Ba4Li3AgP4 (Imm2) / DFT-PBEsol (remark: without LO-TO splitting) / highest phonon wavenumber at q = 0 (without LO–TO splitting): 377 cm-1